Compound; Space group; System; Functional; Remark; Result
tetragonal Ir4CuAl5; P4/mmm; -; SOGGA; -; N(E) within ~0.2 eV of EF 0.198 states/eV per atom
BaPdIn; C2/m; (110) surface, 8.8 Å film; r2SCAN; -; N(E) within ~0.2 eV of EF 0.609 states/eV per atom
NbRuRhAl; -; (110) film, ~8 Å thick, outermost Al replaced by Ga; HSEsol; -; N(E) within ~0.2 eV of EF 0.384 states/eV per atom
tetragonal Sc2CuGa2; P4/mbm; (1 0 0) slab, 6.4 Å thick; r2SCAN; -; N(E) within ~0.2 eV of EF 0.890 states/eV per atom
orthorhombic Si2Te; Cmcm; sheet, 2 layers thick; r²SCAN+rVV10; -; N(E) within ~0.2 eV of EF 0.071 states/eV per atom
HfNbCN; P3m1; (11-20) surface, 6.2 Å film; LDA; -; N(E) within ~0.2 eV of EF 0.591 states/eV per atom
tetragonal RhPd3; I4/mmm; (1 0 0) slab, 7.7 Å thick; HSE06; -; "N(E) within ~0.2 eV of EF 0.494 states/eV per atom; spin polarisation near the Fermi level -63.97 %; largest on-site spin moment 1.640 Bohr magnetons"
tetragonal CsCuF3; I4/mcm; (1 0 0) slab, 9.7 Å thick; r2SCAN; doubtful; N(E) within ~0.2 eV of EF 0.232 states/eV per atom